Tl2Cu2SnSe4 (Fmm2, no. 42), (110) surface plane, slab thickness = 12.0 Å by DFT (LDA) -> ionization potential 5.28 eV
Cd4S3Te (R3m, no. 160), (11-20) surface plane, slab thickness = 6.3 Å by hybrid DFT (HSE06) -> ionization potential 6.12 eV